compound  case  method  remark  result
gas-phase reaction GaCl3(thf) → GaCl3 + THF  thf: tetrahydrofuran  PBE0-D3(BJ)  this method missed its lab check  BDE at 298 K 110.4 kJ/mol; reaction entropy at 298 K and 1 bar 160 J/(mol K)
wurtzite AlN alloyed with Y at 16.7% of cation sites, where Y-containing and Y-free basal cation planes alternate  fully relaxed Al40Y8N48 supercell  HSE06  this method missed its lab check  calculated VBM–CBM gap (counting any defect levels) 4.30 eV
Sm:Hf0.5Zr0.5O2 in the antipolar Pbca phase, 18.8 cation% Sm, with compensating V_O on 4.69% of O sites  stress-free, Hf13Zr13Sm6O61 SQS supercell, one configuration  r²SCAN+rVV10  the antipolar phase is strongly distorted  cell volume divided by the number of cation sites 34.69 Å^3
H atom elimination from SrH2 upon gas-phase electron capture to leave the SrH⁻ anion  -  B2GP-PLYP-D3(BJ)//ωB97X-D3(BJ)  not checked against measurements  thermodynamic energy threshold E_thr at 0 K 1.47 eV
first transition state in the aqueous cleavage of the Nb-O bond of NbO(OH)2-ONbO(OH)2 (a cluster model of Nb2O5) by H2O2 (keeping its O-O bond)  3 further explicit waters, etchant at 1 mol/L, a path on which the metal first binds the new group; at this point: Nb-O forms  B3LYP-D4/C-PCM  -  Nb(central)–O(leaving) bond length 2.127 angstrom; imaginary frequency magnitude 52 cm-1; length of the forming Nb–O bond 3.156 angstrom; angle between the incoming and leaving groups at the reaction center 64 degrees
clean TiN(100)  bis(ethylcyclopentadienyl)ruthenium adsorbed on a full inhibitor layer of benzotriazole (bound by benzotriazole → C6H4N3* + ½ H2; 5.0 per nm²), less one molecule per cell,, lateral cell area: 1.78 nm²  rev-vdW-DF2//r²SCAN+rVV10  not checked against measurements  adsorption energy for molecular (undissociated) adsorption, negative if favourable -0.58 eV
Si3Ge in the P-4m2 structure with 6.25% substitution of Ge by B (7.5×10²⁰ cm⁻³)  non-SOC calculation, ordered alloy host at its undoped r2SCAN lattice constants, periodic neutral impurity array  LAK on r²SCAN geometries  the same calculation in HSE06 missed its lab check  calculated energy gap change due to doping, between the band edges of host character 0.009 eV
clean Cu(100)  reaction MoOCl4 → MoOCl3* + Cl*, 1.01 nm² surface unit cell, gas-phase pressure of 10 Pa  transition-state theory on rev-vdW-DF2//r²SCAN+rVV10  this method missed its lab check on sticking probabilities; a structure isn't fully relaxed; an upper limit; no saddle was found  log10 of the net rate per site in s⁻¹ at 150 °C, for this reaction in the absence of competing ones 4.2; log10 of the net rate per site in s⁻¹ at 250 °C, for this reaction in the absence of competing ones 4.2; log10 of the net rate per site in s⁻¹ at 350 °C, for this reaction in the absence of competing ones 4.1; log10 of the net rate per site in s⁻¹ at 450 °C, for this reaction in the absence of competing ones 4.1
a-InGaZnO4 obtained at a quenching rate of 270 K ps⁻¹  O atom (of a hydroxyl; neighbours Zn at 1.95 Å (which has 4 O), Zn at 2.24 Å (5 O), In at 2.25 Å (6 O); H at 0.967 Å; 0.97 Å from the defect) at interstitial H (charge -1; as a hydroxyl; nearest metals Zn at 2.4 Å, Zn at 2.4 Å, In at 2.5 Å, Ga at 2.6 Å and In at 2.6 Å)  LAK on r²SCAN geometries  such values missed their lab check; a learned potential made the glass; metals trap two of the electrons, and in HSE06 such forms are almost never as stable as charge +1  nuclear quadrupole coupling constant C_Q of ¹⁷O -6.61 MHz; ηQ 0.25
an isolated pair of neutral Ar and Rb atoms  lowest electronic state found, classical scattering by the repulsive part of the potential, by centre-of-mass energy  scalar-relativistic LDA  not checked against measurements  diffusion cross-section Q⁽¹⁾ at E = 100 eV 4.45 Å²; diffusion cross-section Q⁽¹⁾ at E = 300 eV 2.51 Å²; diffusion cross-section Q⁽¹⁾ at E = 1000 eV 1.19 Å²; diffusion cross-section Q⁽¹⁾ at E = 3000 eV 0.568 Å²
Ga2O3 in the amorphous state  Ga atom (neighbours O at 1.87, 1.91, 1.91 and 2.01 Å; H at 1.72 Å; nearest metal Ga at 2.86 Å; 1.72 Å from the defect) at an O vacancy holding one H (charge -1; as H on metal; the missing O was bonded to 3 Ga; nearest metals Ga at 1.8 Å, Ga at 1.9 Å, Ga at 2.4 Å, Ga at 3.3 Å and Ga at 3.6 Å)  HSE06 ΔSCF on r²SCAN geometries  not checked against measurements; a learned potential made the glass; metals trap two of the electrons, and in HSE06 such forms are almost never as stable as charge +1; without the cell's charged background, about 0.2 eV higher per unit of positive charge  Ga 2p chemical shift in binding energy, referenced to the average of all Ga sites in the defect-free film 0.43 eV
reaction Al(CH3CH(CH2)CH3)2(dmap)* → Al(CH3CH(CH2)CH3)(dmap)* + CH3CH(CH2)CH3* on Al-terminated θ-CuAl2(001)  dmap: 1-dimethylamino-2-propoxide  RPBE//rev-vdW-DF2  the reactant is unbound in this method, so this means little  Ea from the adsorbed reactant 0.87 eV
a free-standing (-111) film of 6 cation layers cut from monoclinic (P21/c) ZrO2  bare, doped with 2 Al for Zr and 1 O vacancy per 44 Å² cell, dopants in the outermost cation layer  r²SCAN on r²SCAN+rVV10 geometries  not checked against measurements  solution energy E_sol with respect to α-alumina and monoclinic ZrO2 0.870 eV per Al; change in vacuum-level offset upon doping (face nearer the dopants minus far face) 0.11 eV
amorphous SiO2 with 4.1 OH/nm²  reaction O-H* + AlMe2(OiPr) → O-AlMe2* + iPrOH (AlMe2(OiPr) = isopropoxodimethylaluminium), 1.45 nm² surface unit cell, gas-phase pressure of 10 Pa  transition-state theory on rev-vdW-DF2//r²SCAN+rVV10  this method missed its lab check on sticking probabilities; an upper limit; no saddle was found; one patch of a glass that a learned potential made; the slab has a lower form  log10 of the reactive sticking coefficient at 250 °C 0.0
amorphous In-Ga-Zn oxide (In:Ga:Zn = 2:1:1)  O atom (bonded to 3 In and 1 Zn at 2.05 to 2.23 Å), defect-free, quenched sample 7  LAK on r²SCAN geometries  such values missed their lab check; a learned potential made the glass  nuclear quadrupole coupling constant C_Q of ¹⁷O 2.76 MHz
Sc-doped, O-deficient tetragonal Hf0.5Zr0.5O2 (P42/nmc) with Sc on 12.5% of cation sites and compensating vacancies on 3.12% of O sites  εxx = εyy = -2% referred to the polar phase's (111) plane, this phase's own lowest-energy orientation, one SQS realization, Hf14Zr14Sc4O62  r²SCAN+rVV10  -  mean BEC of Sc 3.89 e; mean BEC of Hf 5.25 e; mean BEC of Zr 5.36 e; mean BEC of O -2.65 e